r2SCAN with HSE06 band edges gives F on O's site in Ba2BiTaO6 [C2/m] (site 8j at 0.03 0.27 0.31) (remark: The perfect crystal gains by a distortion that a defect or a carrier set off in another calculation, so it is probably unstable at 0 K, and these numbers are for the undistorted form) a classical barrier ΔE_b for non-radiative hole capture in the 0 charge state of 0.34 eV.

r2SCAN+rVV10 with HSE06 band edges gives Cl on O's site in V2O5 [C2/m] (site 4i at 0.15 0 0.48) (remark: further charges may be stable) a classical barrier ΔE_b for non-radiative hole capture in the 0 charge state of 3.75 eV.

r2SCAN+rVV10 with HSE06 band edges gives the point defect Nb_W in WO2Cl2 [Pmc21, orthorhombic] a configuration-coordinate crossing-point barrier for electron capture by the 0 charge state of 0.10 eV.

r2SCAN with HSE06 band edges predicts that the point defect Cl_O in Ca2VO4Cl [Pbcm, orthorhombic] (site 8e at 0.46 0.23 0.62) (remark: further charges may be stable) has a classical barrier ΔE_b for non-radiative hole capture in the 0 charge state of 0.89 eV.